Calculated properties

formula  symmetry  system  theory  remark  result  observed
RuPtNi4Si6  Pmm2  -  optB86b-vdW  -  DOS within ~0.4 eV of EF 0.251 states/eV per atom  -
CaGaSn  P6_3/mmc  at 1 GPa  PBEsol  doubtful  DOS within ~0.4 eV of EF 0.177 states/eV per atom  -
Pd9NiSb2  P4/mmm  -  r2SCAN  -  DOS within ~0.4 eV of EF 0.813 states/eV per atom; electron spin polarization in an energy window around EF -33.18 %; highest spin magnetic moment among all atomic sites 1.058 μB  -
Mo4Co2NiRu  Pmm2  -  r²SCAN+rVV10  -  DOS within ~0.4 eV of EF 0.969 states/eV per atom  -
ordered Zr0.5Ti0.5B  P2_1/c  in the TiVB2 lattice  OFR2  -  DOS within ~0.4 eV of EF 0.500 states/eV per atom  -
Pd2Si3Ge  Pn-3m  -  PBEsol  -  DOS within ~0.4 eV of EF 0.317 states/eV per atom  -
ordered In3P0.5Sb1.5Bi  Cm  +1% [001] uniaxial strain  rev-vdW-DF2  -  DOS within ~0.4 eV of EF 0.111 states/eV per atom  -
HfSn3Se8  P-3m1  in the VSn3Se8 lattice  LDA  -  DOS within ~0.4 eV of EF 0.239 states/eV per atom  -
Pd7Ni2Sn2Sb  P-3m1  at 4 GPa  r2SCAN  -  DOS within ~0.4 eV of EF 0.488 states/eV per atom  -
TiMo2TaSe8  P-6m2  -  HSE06  -  DOS within ~0.4 eV of EF 0.199 states/eV per atom  -
MoCrSb4  Cm  -1.2% biaxial strain parallel to (001)  HISS  -  DOS within ~0.4 eV of EF 0.270 states/eV per atom; highest spin magnetic moment among all atomic sites 3.635 μB  -
AgC2S2O6F6  P-1  -  PBEsol+D3(BJ)  -  DOS within ~0.4 eV of EF 0.142 states/eV per atom  -
Nb2Co3Si  P63/mmc  -  WC  -  DOS within ~0.4 eV of EF 1.132 states/eV per atom  -
Ti2Ru2CoCuAl2  P-4m2  P-4m2 order with 100% unlike pairs  SOGGA  -  DOS within ~0.4 eV of EF 0.563 states/eV per atom  -
Ba3HfZr2As6  C2/m  -  PBEsol  -  DOS within ~0.4 eV of EF 0.229 states/eV per atom; isotropic shear modulus μ (Hill approximation) 39.28 GPa; Young's modulus (Voigt–Reuss–Hill average) 99.15 GPa; ν_VRH 0.262; speed of sound (longitudinal, polycrystalline) 4.305 km/s; transverse acoustic velocity vT in polycrystalline form 2.445 km/s  -
ordered VS0.8Se1.2  P3m1  -3.6% [1-100] uniaxial strain  LDA  -  DOS within ~0.4 eV of EF 0.645 states/eV per atom  -
FeO2I  C2/m  -  PBEsol  -  DOS within ~0.4 eV of EF 0.789 states/eV per atom; highest spin magnetic moment among all atomic sites 3.630 μB  -
NpNi2Ge2  P4/mmm  under uniaxial strain of +1.5% in the [001] direction, other dimensions fixed  r2SCAN  -  DOS within ~0.4 eV of EF 1.114 states/eV per atom; electron spin polarization in an energy window around EF -1.21 %; highest spin magnetic moment among all atomic sites 3.626 μB; strain-induced change in total energy 2.155 meV per atom; uniaxial tensile stress (negative in compression) 2.560 GPa  -
RuCo2IrRh2Al6  Pmm2  -  HSE06  -  DOS within ~0.4 eV of EF 0.134 states/eV per atom  -
LiFeO2  I4_1/amd  up-up-down-down antiferromagnetic order  PBEsol  -  DOS within ~0.4 eV of EF 0.719 states/eV per atom; highest spin magnetic moment among all atomic sites 2.550 μB; ΔE vs. the FM-start solution 19.95 meV per Fe atom  LiFeO2 (tetragonal, I41/amd): ordered moment = 4.5 μB (for Fe, 77 K)
Ge6S5  C2/m  -  TM  -  DOS within ~0.4 eV of EF 0.308 states/eV per atom  -
YCu2Bi2Te2O4  I4/mmm  -  HSE06+D3(BJ)  -  DOS within ~0.4 eV of EF 0.116 states/eV per atom  -
CuAg3V4O12  Immm  -3% biaxial strain parallel to (001)  PBEsol  doubtful: the average over energy may be far from the value at the Fermi level itself, and can even change the other way  DOS within ~0.4 eV of EF 0.346 states/eV per atom  -
Ga6Al2N5Sb3  R3m  -  r2SCAN  -  DOS within ~0.4 eV of EF 0.155 states/eV per atom  -